{"compound": "(0001)-oriented Fe3As surface", "space_group": "P63/mmc", "system": "d_slab = 6.3 Å", "method": "LDA", "calculated bandgap energy [eV]": 0.00}
{"compound": "Sn4ZrS2Se8", "space_group": "P3m1", "system": "substitutional phosphorus impurity at the selenium site (site 5 of 8), substituted fraction x = 1/24", "method": "r2SCAN+D3(BJ)", "unit-cell parameter a [Å]": 3.796, "c lattice constant [Å]": 30.58, "average nearest-neighbor distance at the 3-coordinate dopant site [Å]": 2.580, "volume change per atom [%]": -0.310}